MS-B86bl run on Bi3Te2S in P-3m1, Cd substituting for Bi (next to 3 Bi), 1 in 18 (remark: doubtful: the moment doesn't fit the electron count, so bands are partly filled on this k-mesh) finished: calculated occupied-unoccupied gap = 0.000 eV